Calculated properties

DFT (r2SCAN) predicts that LaRu (Pnma) has a crystallographic density Dx of 7.77 g/cm³, a formation energy with respect to competing phases of 77 meV per atom, an atomization energy per atom of 5.28 eV per atom and a density of states at the Fermi energy of 0.52 per eV per atom.
DFT (PBEsol) gives WCrP2 (P63/mmc) a crystallographic density Dx of 9.40 g/cm³ and a density of states at the Fermi energy of 0.56 per eV per atom.
DFT (r2SCAN) gives tetragonal Y4Ge2Sb (I-42d) a crystallographic density Dx of 5.71 g/cm³, a formation energy with respect to competing phases of 31 meV per atom, an atomization energy per atom of 4.89 eV per atom and a density of states at the Fermi energy of 0.56 per eV per atom.
DFT (r2SCAN) predicts that rhombohedral Lu2Rh3Ge (R-3m) has a crystallographic density Dx of 11.88 g/cm³, a formation energy with respect to competing phases of -2 meV per atom, an atomization energy per atom of 5.76 eV per atom and a density of states at the Fermi energy of 0.56 per eV per atom.
r2SCAN+rVV10 gives L12 YPt3 (Pm-3m) a crystallographic density Dx of 16.50 g/cm³, an atomization energy per atom of 6.73 eV per atom and a density of states at the Fermi energy of 0.714 per eV per atom.
DFT (r2SCAN) predicts that tetragonal SrMg2Ge2 (I4/mmm) has a crystallographic density Dx of 4.00 g/cm³, an atomization energy per atom of 3.12 eV per atom and a density of states at the Fermi energy of 0.229 per eV per atom.
r2SCAN+rVV10 predicts that rhombohedral AgPbF3 (R3c) has a crystallographic density Dx of 8.00 g/cm³, a formation energy with respect to competing phases of 28 meV per atom and an atomization energy per atom of 3.77 eV per atom.
DFT (r2SCAN) predicts that tetragonal Li2MgGa3 (I41/amd) has a crystallographic density Dx of 4.11 g/cm³, an atomization energy per atom of 2.41 eV per atom and a density of states at the Fermi energy of 0.34 per eV per atom.
r2SCAN+rVV10 predicts that trigonal BaCd2P2 (P-3m1) has a crystallographic density Dx of 5.56 g/cm³, a formation energy with respect to competing phases of -85 meV per atom and an atomization energy per atom of 3.15 eV per atom.
r2SCAN+rVV10 predicts that CaB4O7 (R-3) has a crystallographic density Dx of 2.68 g/cm³, a formation energy with respect to competing phases of 76 meV per atom and an atomization energy per atom of 6.72 eV per atom.
r2SCAN+rVV10 predicts that orthorhombic Pt2H (Cmm2) has a crystallographic density Dx of 18.54 g/cm³, a formation energy with respect to competing phases of 79 meV per atom, an atomization energy per atom of 4.78 eV per atom and a density of states at the Fermi energy of 0.52 per eV per atom.
DFT (r2SCAN) gives TiTaH3 (Cmme) a crystallographic density Dx of 9.04 g/cm³, a formation energy with respect to competing phases of 86 meV per atom, an atomization energy per atom of 4.25 eV per atom and a density of states at the Fermi energy of 0.23 per eV per atom.
DFT (r2SCAN) predicts that hexagonal ordered MnSe0.5S0.5 (P-6m2) has a crystallographic density Dx of 4.99 g/cm³, a formation energy with respect to competing phases of 35 meV per atom and an atomization energy per atom of 3.98 eV per atom.
r2SCAN+rVV10 gives Rb2CuSbCl6 (Fm-3m) a crystallographic density Dx of 3.55 g/cm³, a formation energy with respect to competing phases of 19 meV per atom and an atomization energy per atom of 3.16 eV per atom.
DFT (PBEsol) gives ScAl2Te4 (R-3m) a crystallographic density Dx of 4.80 g/cm³ and a density of states at the Fermi energy of 0.43 per eV per atom.
r2SCAN+rVV10 gives monoclinic ScCBr (C2/m) a crystallographic density Dx of 4.10 g/cm³, a formation energy with respect to competing phases of 82 meV per atom, an atomization energy per atom of 5.66 eV per atom and a density of states at the Fermi energy of 0.26 per eV per atom.